Calculated properties

| crystal | space group | system | theory | remark | result |
|---|---|---|---|---|---|
| tetragonal Sr₄Au₃Sb | I4/mmm | under biaxial strain of +2% in the (001) plane | r2SCAN+SOC | - | near-Fermi-level density of states (DOS, window half-width ≈ 0.2 eV) 0.464 states/eV per atom; elastic strain energy 5.685 meV per atom; average of the two in-plane principal stresses (tension taken as positive) 1.580 GPa |
| tetragonal TiPt₈ | I4/mmm | ε_[001] = +1%, uniaxial | PBEsol | - | near-Fermi-level density of states (DOS, window half-width ≈ 0.2 eV) 0.912 states/eV per atom; elastic strain energy 0.827 meV per atom; σ (uniaxial, tension positive) 1.898 GPa |
| TiRh3 | Pm-3m | +2.4% biaxial strain in the (110) plane | MVS | doubtful: the k-mesh, or the interpolation on it, may be too coarse | near-Fermi-level density of states (DOS, window half-width ≈ 0.2 eV) 0.993 states/eV per atom |
| rhombohedral Nb₂PtCo₃ | R3̄m | - | WC | doubtful: the average over energy may be far from the value at the Fermi level itself, and can even change the other way | near-Fermi-level density of states (DOS, window half-width ≈ 0.2 eV) 1.527 states/eV per atom |
| tetragonal NpAsTe | P4/nmm | - | r2SCAN | - | near-Fermi-level density of states (DOS, window half-width ≈ 0.2 eV) 1.385 states/eV per atom; spin polarization around the Fermi energy 88.51 %; maximum site-projected spin moment 3.487 Bohr magnetons |
| orthorhombic Ag₄Co | Ibam | ε_[100] = +1.5%, uniaxial | rev-vdW-DF2 | - | near-Fermi-level density of states (DOS, window half-width ≈ 0.2 eV) 0.705 states/eV per atom; spin polarization around the Fermi energy -58.82 %; maximum site-projected spin moment 1.571 Bohr magnetons |
| hexagonal ordered Zr₁.₅Ti₁.₅Ga | P6̄m2 | - | HSE06 | doubtful: the average over energy may be far from the value at the Fermi level itself, and can even change the other way | near-Fermi-level density of states (DOS, window half-width ≈ 0.2 eV) 0.331 states/eV per atom |
| Mg4Rh2PtAu | R-3m | +1% biaxial strain in the (0001) plane, other dimensions held | r2SCAN | - | near-Fermi-level density of states (DOS, window half-width ≈ 0.2 eV) 0.164 states/eV per atom; elastic strain energy 2.762 meV per atom; average of the two in-plane principal stresses (tension taken as positive) 2.938 GPa |
| tetragonal TaMoRu₃Co₃ | P4̄m2 | [100], [001] shear strain component = +1.5% | r2SCAN | - | near-Fermi-level density of states (DOS, window half-width ≈ 0.2 eV) 0.845 states/eV per atom; elastic strain energy 1.759 meV per atom; shear stress 2.867 GPa |
| hexagonal UReB₃ | P6₃/mmc | +3.6% (0001) biaxial strain, out-of-plane dimension fixed | r2SCAN | - | near-Fermi-level density of states (DOS, window half-width ≈ 0.2 eV) 0.812 states/eV per atom; elastic strain energy 59.33 meV per atom; average of the two in-plane principal stresses (tension taken as positive) 21.28 GPa |
| hexagonal TmZnAl | P6₃/mmc | - | PBEsol | - | near-Fermi-level density of states (DOS, window half-width ≈ 0.2 eV) 3.231 states/eV per atom; spin polarization around the Fermi energy -84.08 %; maximum site-projected spin moment 1.352 Bohr magnetons |
| Ca5Au4Cd | P4/mmm | - | OFR2 | doubtful | near-Fermi-level density of states (DOS, window half-width ≈ 0.2 eV) 0.667 states/eV per atom |
| orthorhombic Ta₃ZnN | Cmcm | - | PBEsol | - | near-Fermi-level density of states (DOS, window half-width ≈ 0.2 eV) 0.404 states/eV per atom |
| rhombohedral CoPdSi₄ | R3̄m | at the lattice parameters of RuPdSi₄ | optB88-vdW | - | near-Fermi-level density of states (DOS, window half-width ≈ 0.2 eV) 0.231 states/eV per atom |
| trigonal LaIrSbO₆ | P312 | under biaxial strain of -3% in the (0001) plane | LDA (VWN) | - | near-Fermi-level density of states (DOS, window half-width ≈ 0.2 eV) 0.641 states/eV per atom; spin polarization around the Fermi energy -65.42 %; maximum site-projected spin moment 0.499 Bohr magnetons |
| orthorhombic Ti₃MoCo₂Si₃ | Amm2 | under biaxial strain of +2% in the (001) plane | PBEsol | - | near-Fermi-level density of states (DOS, window half-width ≈ 0.2 eV) 0.606 states/eV per atom; elastic strain energy 11.40 meV per atom; average of the two in-plane principal stresses (tension taken as positive) 6.598 GPa |